Computed values

According to DFT-r2SCAN, polar orthorhombic (Pca21) HfO2 with Er on 18.8% of the cation sites and compensating vacancies on 4.69% of the O sites (stress-free, one quasi-random Hf26Er6O61 cell, single domain, axis 1 the long one and 3 along the polarization as counted from fluorite) (remark: not checked against measurements; the polar phase is strongly distorted) has a C11 of 342 GPa, a C22 of 404 GPa, a C33 of 403 GPa, a C23 of 133 GPa, a C13 of 111 GPa and a C12 of 124 GPa.

According to PBE0-D3(BJ)//ωB97X-D3(BJ), the gas-phase dissociative ionization e⁻ + GeHFCl2 → GeFCl2 + H⁺ + 2 e⁻ (remark: not checked against measurements) has an E_th (thermochemical, 0 K) of 16.89 eV.

According to rev-vdW-DF2 on r²SCAN+rVV10 geometries, the reaction Si-H + HBr → Si-Br + H2 of one molecule with one Si-H bond in hydrogenated amorphous silicon carbonitride (SiCN:H) with 39% H (modelled as Si36N22C28H54) (at one 1.49 Å bond picked as typical, with the attacked Si bonded to 2 H and 2 C, and the leaving H to 1 Si) (remark: the same calculation in r2SCAN+rVV10 missed its lab check on reaction energies; the glass is a bond-switching model) has a reaction energy ΔE (from the isolated molecule and bare glass, byproduct released as gas, negative if favorable) of -0.81 eV.

According to PBE0-D3(BJ)//ωB97X-D3(BJ), the gas-phase dissociative ionization e⁻ + Ru(allyl)2(CO) → Ru(allyl)2⁺ + CO + 2 e⁻ (remark: not checked against measurements) has an E_th (thermochemical, 0 K) of 8.53 eV.

At the r²SCAN with HSE06 band edges level, interstitial W in tetragonal PbTiO3 (space group P4mm) (in the growth that favours it most, with chemical potentials relative to the elements of -1.73 eV for W) (remark: a lower state may be missing; an unsure finite-size correction; not checked against measurements) shows a defect formation energy at the valence band maximum (q = +4) of -2.14 eV.

According to PBEsol ΔSCF on r²SCAN+rVV10 geometries, a C atom (bonded to 3 H and N; one of 6 alike) of intact adsorbed SiH(NMe2)3 on Ru(0001) with a quarter monolayer of atomic oxygen adsorbed at hcp hollows in a (2×2) arrangement (adsorption density 0.99 nm⁻²) (remark: not checked against measurements; at best metastable, as a reacted form is lower; the hole is probably overscreened in this small cell) has a chemical shift ΔE_b of the C 1s core level, vacuum-referenced by adding the adsorbate-free surface's work function, relative to C bound to 3 H and N in an isolated HSi(NMe2)3 molecule of 0.31 eV.

According to DFT-r2SCAN, the F-for-O substitution in amorphous In-Zn oxide with 1 In to every 2 Zn (at an O site with original Zn–O bond lengths of 1.88, 1.92, 1.94 and 2.12 Å) (remark: a learned potential made the glass; not checked against measurements; one site in one model; in a larger cell the conduction band may take its electrons) has a transition level ε(+/-) measured down from the CBM of -1.38 eV.

According to HSE06 (relaxed in HSE06), oxygen vacancy in amorphous Ga–Zn–O (Ga:Zn = 1:5) (remark: a learned potential made the glass; not checked against measurements) has a σ(E_m,min) over sites, single vacancy hop, q = +2 of 0.39 eV.

At the B3LYP-D4/C-PCM with no outer waters level, C₃H₆NO₃⁻ in water (singlet, protonated at alcohol O; ligand, in any protonation state: L-serinate) shows a largest harmonic wavenumber of 3635 cm-1.

At the B2GP-PLYP-D3(BJ)//ωB97X-D3(BJ) level, the gas-phase DEA reaction RhCl₃ + e⁻ → RhCl₂ + Cl⁻ (remark: not checked against measurements; a ground state's spin is unsure) shows an E_th (thermochemical, 0 K) of -1.27 eV.

At the r²SCAN on r²SCAN+rVV10 geometries level, an N atom (in H2HfI2N; bonded to 2 H and Hf; accepting an H bond from O) of the adsorbed product of the step O-HfI3* + NH3 → O-HfI2(NH2)* + HI (earlier: HfI4 binds at O-H and loses I as HI) on hydroxylated α-cristobalite SiO₂(101) (single silanols, 4.9 OH/nm²) (adsorption density 0.61 nm⁻²) (remark: the product may have lower forms) shows a Q_Bader of N (ground state) of -1.42 e, a N Bader charge (core-hole state, incl. hole charge) of -1.28 e and a Bader electrons gained by the adsorbate upon core-hole creation (overestimates the charge transfer) of 0.15.

According to r²SCAN-D4//PBE0-D3(BJ), the gas-phase reaction GeH3(OtBu) → GeH3(OH) + Me2C=CH2 (remark: not checked against measurements) has a Δ‡H at 298 K (one step) of 215.8 kJ/mol.

At the rev-vdW-DF2 level, AlH₂(N(CH₃)₂) on Al₃Ti(110) terminated by aluminum (remark: this method missed its lab check on binding energies; some starts fell apart, so it may be short-lived) shows an adsorption free energy in the harmonic approximation at 200 °C and 10 Pa of -0.88 eV, an adsorption free energy in the harmonic approximation at 300 °C and 10 Pa of -0.60 eV and an adsorption free energy in the harmonic approximation at 400 °C and 10 Pa of -0.33 eV.

According to r²SCAN-D4/SMD//B3LYP-D4, the aqueous cleavage of the Sn-O bond of Sn(OH)3-OSn(OH)3 (a cluster model of SnO2) by HO2⁻ (keeping its O-O bond) (3 further explicit waters, etchant at 1 mol/L, a path on which the metal first binds the new group) (remark: this method missed its lab check; the metal has fewer neighbors than in many solids, so may react far more easily than its film; the metal may hold too few waters; ωB97M-V's barriers on metals are below measured ones; forms with a further bridge, which can be much lower, were left out) has a Gibbs free energy barrier at 25 °C (largest rise from the reactants or any preceding minimum) of 39.8 kJ/mol and a log10 of the Eyring rate constant per bond (s⁻¹) at 25 °C and 1 M etchant of 5.8.

At the DFT-r2SCAN level, the fcc-Cu(111)/C40-VSi₂(0001) interface (layers bottom-up, 3:1 surface cells, max. strain 1.7%, close-packed directions parallel) (remark: an idealized interface) shows a net Bader charge of the lower Cu normalized to interface area of -1.5 e/nm² and an upper-VSi₂ net Bader charge per unit area of 1.5 e/nm².

At the RPBE level, a scandium dopant on a molybdenum site in alpha-moly disilicide (remark: not checked against measurements) shows a P_min, lowest principal value of the elastic dipole tensor P_ij (P > 0 for expansion) of 6.8 eV, a P_2, elastic dipole tensor eigenvalue with P_1 ≤ P_2 ≤ P_3 (positive for expansion) of 6.8 eV and a P_1 (elastic dipole principal values ordered P_1 ≥ P_2 ≥ P_3, positive for dilatation of the crystal) of 13.8 eV.

According to ωB97M-V//r²SCAN+rVV10 with a CCSD(T) cluster correction, the reaction N-SiH(NMe2)2* + NH3 → N-SiH(NH2)(NMe2)* + HNMe2 (co-reactant's ligand exchange; following N-H* + SiH(NMe2)3 → N-SiH(NMe2)2* + HNMe2; the grafted Si is bonded to one NH of the surface) on β-Si3N4(0001) with 6.0 NH2 and 6.0 NH per nm² (1.50 nm² cell) (remark: r2SCAN+rVV10 missed its lab check on barriers) has an activation barrier from the adsorbed state of 1.85 eV, an energy of the transition state above the separated reactants of 1.46 eV and an E_b,rev referenced to the adsorbed products of 1.63 eV.

At the rev-vdW-DF2 level, the reaction CH3C* → CH3* + C* on Sc/Si-terminated ScSi(010) (axes c < a < b) shows a r‡(C–C), breaking bond of 2.22 Å, a magnitude of the imaginary frequency at the transition state in the rigid-slab approximation of 432 cm-1, a q_Bader(ads) at the TS of -2.20 e and a ZPE correction to E_a,fwd of -0.11 eV.

At the DD-RSH-CAM level, a platinum dopant on a carbon site in 4H-carborundum (space group P6₃mc) (at the 2a Wyckoff position with 4 Si nearest neighbours, average distance 1.89 Å) shows a shortest Pt–Si separation, defect charge -1 of 2.22 Å and an off-center displacement of Pt (charge state -1) of 0.41 Å.

At the optB88-vdW//r²SCAN+rVV10 level, triethylaluminium adsorbed on a full inhibitor layer of (dimethylamino)trimethylsilane (bound by SiMe3(NMe2) → SiC5H14N* + ½ H2; 2.0 per nm²) on bare molybdenum(110) (surface cell area 1.54 nm²) (remark: not checked against measurements; the inhibitors move aside, over an unknown barrier) shows an adsorption energy for molecular (undissociated) adsorption, negative if favourable of -1.05 eV.

According to harmonic transition-state theory on RPBE//rev-vdW-DF2, the reaction SiClCH3* → CH3* + SiCl* on Ni-terminated δ-Ni2Si(100) (axes b < a < c) has a log10 k_f(200 °C) in s⁻¹ of 5.0, a log10 k_f(300 °C) in s⁻¹ of 6.4, a log10 k_f(400 °C) in s⁻¹ of 7.3 and a log10 of the reverse reaction rate per site in s⁻¹ at unit coverages and 300 °C of 8.3.

According to r²SCAN ΔSCF on r²SCAN+rVV10 geometries, a surface Ti atom (bonded to 8 Si, and to 5 C of the adsorbate; 0.5 Å above the adsorbate-free surface's top heavy atom) beside intact adsorbed CoCp2 on bare C54-TiSi2(001) (coverage 0.64 per nm²) (remark: its lab check passed, but had no case like this; the thin slab distorts; the surface is metastable, as it has a lower form; partly dissociated, with a bond stretched by over 18%; its calibration, in a metal, may not carry over) has a Ti 2p3/2 core-level binding energy (CLBE, Fermi-level reference, aligned to one measured peak) of 454.40 eV.

At the HISS level, a C vacancy near the interface of SiO₂ on the (0001) and (000-1) faces of 4H-SiC (4H-SiC(0001) Si-face/SiO₂, interface no. 1, 3.8 Å on the semiconductor side) (remark: one site in one model; shallow levels aren't counted) shows a q(E_F = E_VBM), 4H-SiC of 2 e and a stable charge state for E_F at the 4H-SiC conduction band minimum of -2 e.

At the ωB97X-D3(BJ) level, gaseous PdOF⁻ (triplet, anion of: fluorooxopalladium) shows a harmonic vibrational wavenumber (mode 1 of 4, in increasing order) of 149 cm-1, a harmonic vibrational wavenumber (mode 2 of 4, in increasing order) of 151 cm-1, a harmonic vibrational wavenumber (mode 3 of 4, in increasing order) of 474 cm-1 and a harmonic vibrational wavenumber (mode 4 of 4, in increasing order) of 791 cm-1.

According to optB88-vdW//rev-vdW-DF2, the reaction CH3C* → CH2C* + H* on Si-terminated NbSi2(10-12) (remark: not checked against measurements) has a ΔE_r (each adsorbed species calculated separately) of 0.10 eV.

At the DFT-PBEsol level, layered hexagonal GaN doped with 50 cat% Sc, held flat (pinned to the wurtzite polymorph's (0001) surface mesh, biaxial in-plane strain of -1%, cation disorder from a single Ga₂₄Sc₂₄N₄₈ SQS) (remark: not checked against measurements) shows a lattice parameter a of 3.347 Å and a c lattice parameter of 4.740 Å.

According to HSE06 (relaxed in HSE06), the Cl-for-O substitution in amorphous In-Ga oxide with 1 In to every 5 Ga (O site originally coordinated by three Ga (1.91, 2.06, 2.07 Å) and one In (2.33 Å), E_F at the CBM, referenced to ½Cl₂ and ½O₂) (remark: a learned potential made the glass; not checked against measurements; one site in one model; includes a lasting rearrangement of the glass) has an E^f (q = +1) of 2.11 eV and an E^f (q = -1) of 3.54 eV.

At the DFT-HSE06 level, a silicon dopant on a selenium site in alpha-arsenic(III) selenide (4e Wyckoff site, 2 As neighbours, mean distance 2.43 Å) shows a shortest Si–Se separation, defect charge +2 of 2.26 Å, an off-center displacement of Si (charge state +2) of 1.71 Å, a shortest Si–Se separation, defect charge +1 of 2.26 Å, an off-center displacement of Si (charge state +1) of 1.61 Å, a shortest Si–As separation, defect charge 0 of 2.38 Å and an off-center displacement of Si (charge state 0) of 0.73 Å.

At the r²SCAN+rVV10 level, Gd-substituted wurtzite AlN (33.3% cation-site substitution) ((0001)-oriented film at -3% biaxial strain, single Al₃₂Gd₁₆N₄₈ special quasirandom structure) (remark: not checked against measurements) shows a longitudinal acoustic velocity along c (open circuit) of 7.23 km/s.

At the DFT-r2SCAN level, a Zn atom (bonded to 5 O; 3.75 Å from the defect) at an O vacancy holding one H (charge -1; as H on metal; the missing O was bonded to 2 In, 1 Ga and 1 Zn; nearest metals Zn at 1.7 Å, Ga at 1.7 Å, In at 2.0 Å, In at 2.3 Å and Zn at 3.2 Å) in a-InGaZnO₄ (cooling rate 3 K/ps) (remark: such values missed their lab check; a learned potential made the glass; it may ionize in a larger cell; metals trap two of the electrons, and in HSE06 such forms are almost never as stable as charge +1; the sign means little, as η is near 1) shows a ⁶⁷Zn quadrupolar coupling constant C_Q of -12.9 MHz and an asymmetry η_Q of the quadrupole coupling tensor of 0.93.

According to DFT-r2SCAN, an In atom (bonded to 5 O and 1 H; to 6 O without the defect; 1.81 Å from the defect) at interstitial H (charge -1; as H on metal; nearest metals Zn at 1.7 Å, In at 1.8 Å, Ga at 2.8 Å, In at 3.2 Å and Zn at 3.2 Å) in amorphous In-Ga-Zn oxide (In:Ga:Zn = 1:3:2) (remark: such values missed their lab check, which had only other elements; a learned potential made the glass; the structure isn't a minimum in HSE06; usually not the lowest form at this charge) has a C_Q(¹¹⁵In) of 299 MHz and an asymmetry η_Q of the quadrupole coupling tensor of 0.70.

At the r²SCAN+rVV10//rev-vdW-DF2 level, Al(C₂H₅)₃/θ-CuAl₂(001) (Al-terminated) (remark: the same calculation in rev-vdW-DF2 missed its lab check on binding energies) shows an adsorption free energy in the harmonic approximation at 200 °C and 10 Pa of 0.04 eV, an adsorption free energy in the harmonic approximation at 300 °C and 10 Pa of 0.32 eV and an adsorption free energy in the harmonic approximation at 400 °C and 10 Pa of 0.60 eV.